DFT results

Crystal, Symmetry, Functional, Incompressibility [GPa]
trigonal Pb3SSe2, "P-3m1, trigonal", GGA-PBEsol, 56
MgGa2SiN4, I-42m, GGA-PBEsol, 187
trigonal TlNiGaF6, "P312, trigonal", r²SCAN, 48
LuBiO3, R3c, HSE06, 38
orthorhombic NbRhCu2Ni2, "Imm2, orthorhombic", GGA-PBEsol, 231
trigonal InGaAlSb3, "P3m1, trigonal", GGA-PBEsol, 48
orthorhombic TiV2Fe, "Immm, orthorhombic", r²SCAN, 199
orthorhombic Au7AgCoSn3, "Imm2, orthorhombic", PET-OMat-S (machine-learned potential), 94